Computed values

(111) surface of copper, initially bare, with 4.6 nitrogen atoms added per square nanometer, recoil ejection of CuN from the surface, outward-normal kick to the whole CuN group incl. shared ligands, 8 Cu-Cu, 1 Cu-N and 3 N-Cu bonds to the surface, Cu 0.27 Å below the highest atom, 0.66 nm² cell, 0 K, single trajectory at 8.228 eV recoil, departing fragment = kicked atoms plus ligands still attached, minus any that broke away by r²SCAN molecular dynamics -> KE_⊥ of the departing fragment at 12.98 fs 7.22 eV, KE_⊥ of the departing fragment at 25.29 fs 5.33 eV, KE_⊥ of the departing fragment at 40.85 fs 3.08 eV, KE_⊥ of the departing fragment at 61.94 fs 1.74 eV, KE_⊥ of the departing fragment at 87.2 fs 1.30 eV, KE_⊥ of the departing fragment at 118.08 fs 0.80 eV
monoclinic-phase HfO2(-111) without adsorbates, one impact of a neutral 50 eV Ar atom, incident at 75° from the normal, on a line that passes 0.52 Å from O at the top and 1.84 Å from Hf 0.9 Å below the top, slab at 0 K, depths below the host's highest atom, negative above it by r²SCAN molecular dynamics (remark: one trajectory, not a mean) -> projectile depth position (t = 25.9 fs) -1.92 Å, projectile depth position (t = 30.1 fs) -1.75 Å, projectile depth position (t = 46.9 fs) -1.13 Å, projectile depth position (t = 57.9 fs) -0.90 Å, projectile depth position (t = 61.3 fs) -0.93 Å, projectile depth position (t = 86.9 fs) -1.91 Å
W-on-Hf substitutional defect near the amorphous HfO2/amorphous SiO2 heterointerface, distance to interface 2 = 0.3 Å, in a-HfO2, O coordination number 7 by DFT-HSE06 (remark: one site in one model; this method missed its lab check) -> thermodynamic transition level ε(0/-1) relative to the valence band maximum of amorphous HfO2 4.06 eV, E_CBM(a-HfO2) − ε(0/-1) 1.49 eV, thermodynamic transition level ε(0/-1) relative to the valence band maximum of amorphous SiO2 4.53 eV, E_CBM(a-SiO2) − ε(0/-1) 2.94 eV
ordered Hf0.5Zr0.5O2 (Pc), V(O)–Al(Zr) complex, polar orthorhombic phase, Hf and Zr in alternate (001) planes, charge 0, spin 1/2, on the O site with 2 Hf and 2 Zr at a mean 2.19 Å, about C1 symmetry, nucleus: Hf with 6 O at 2.03 to 2.25 Å, 3.44 Å from the atom with the most spin by r²SCAN on HSE06 geometries -> N↑ − N↓ in the atom's Voronoi cell 0.124 electrons
interstitial Si near the interface of HfO2/SiO2 on Si(001), 2.6 Å into the amorphous SiO2 from interface 1, the upper (001) face of Si against SiO2, bonded to 2 O at charge +2, bonded to 1 O + 2 Si at charge -2, Fermi level at the VBM of Si, against Si by DFT-HSE06 (remark: one site in one model; includes a wider rearrangement of the stack; the defect moves or rebonds away from this site; not checked against measurements) -> formation energy (q = 0) 1.97 eV, formation energy (q = -1) 3.25 eV
Si(110) slab with H atoms on the remaining surface sites, band of the Si-H stretch of SiH bonded to three Si (the lower in wavenumber of 2 such; one mode per cell) at the reacting site after the step SiH3CH3(g) → SiH3* + CH3* (at two bonded surface atoms (bare Si and bare Si)), simulation cell of 1.3 nm² by r²SCAN+rVV10 (remark: not checked against measurements; the product may have lower forms) -> IR band intensity per simulation cell (electric field along the surface normal) 7.0 km/mol
4H-carborundum (P63mc), Si(C)–Al(Si) complex, 4H polytype, charge 0, spin 1/2, on the quasi-cubic site of C and the quasi-cubic site of Si, about C3v symmetry, nucleus: Si with 4 C at 1.90 Å, 3.2 Å from the atom with the most spin by PBEsol on HSE06 geometries -> N↑ − N↓ in the atom's Voronoi cell 0.004 electrons
amorphous Ga-Zn-O with Ga:Zn = 1:1, Ga atom (neighbours O at 1.80, 1.87 and 1.94 Å; H at 1.61 Å; nearest metal Ga at 3.19 Å; 1.61 Å from the defect) at an O vacancy holding two H (charge +2; as one H on metal and a hydroxyl; the missing O was bonded to 2 Ga and 1 Zn; nearest metals Ga at 1.8 Å, Zn at 2.2 Å, Ga at 2.9 Å, Zn at 3.1 Å and Ga at 3.2 Å) by LAK ΔSCF on r²SCAN geometries (remark: not checked against measurements; a learned potential made the glass; without the cell's charged background, about 0.2 eV higher per unit of positive charge) -> Ga 2p BE shift vs. mean Ga BE of the defect-free film 0.50 eV